Relaxed structures from a DFT study of a free-standing (001) film of 6 cation layers cut from polar orthorhombic (Pca21) Hf0.5Zr0.5O2; polar axis c, Hf and Zr in alternate planes, with 3 H2O taken up on each face per 26 Å² cell, faces named by its polarization as cut

They can include metastable forms, forms that only their symmetry keeps from distorting, and reference structures, such as a clean host or a free molecule. Many lattices were held, and may come from another functional. Learned potentials proposed many of the starting structures, and made any amorphous part.

A film (12 H, 6 Hf, 30 O and 6 Zr atoms), relaxed in r2SCAN+rVV10:
54
Lattice="5.0381 0 0 -0.0016 5.2489 0 0 0 35.2" pbc="T T F"
H 1.275 4.34 6.987
O 2.102 4.243 7.466
H 2.08 4.924 8.176
H 2.638 3.127 8.846
H 0.021 2.647 9.259
H 1.396 1.096 9.744
O 2.126 0.425 9.781
O 2.884 3.082 9.787
H 4.043 4.256 9.988
O 0.331 2.327 10.114
O 4.724 4.942 10.178
Zr 3.605 1.376 11.033
Hf 1.41 4.043 11.063
O 2.3 2.45 12.158
O 2.708 5.068 12.22
O 4.846 1.124 12.671
O 0.181 3.749 12.68
Zr 1.088 2.209 13.82
Hf 3.971 4.842 13.835
O 2.527 0.964 14.787
O 2.547 3.605 14.773
O 0.03 0.796 15.219
O 0.008 3.437 15.222
Zr 3.6 2.189 16.171
Hf 1.462 4.809 16.166
O 2.783 0.577 17.31
O 2.252 3.208 17.285
O 0.263 4.686 17.839
O 4.771 2.055 17.865
Hf 3.98 0.451 18.982
Zr 1.08 3.075 18.979
O 2.525 1.825 19.928
O 2.543 4.47 19.93
O 0.026 1.653 20.375
O 0.003 4.297 20.364
Hf 1.444 0.418 21.322
Zr 3.608 3.047 21.325
O 2.7 1.509 22.467
O 2.328 4.137 22.467
O 0.187 0.173 22.958
O 4.841 2.793 22.974
Hf 3.921 1.226 24.093
Zr 1.112 3.856 24.11
O 2.227 0.316 24.982
O 2.846 2.93 24.978
H 3.5 3.666 25.021
H 1.56 0.996 25.23
O 4.661 4.819 25.339
O 0.358 2.175 25.377
H 0.065 2.332 26.288
H 4.503 4.756 26.286
H 3.125 2.832 26.712
O 3.696 2.916 27.513
H 3.245 2.438 28.213
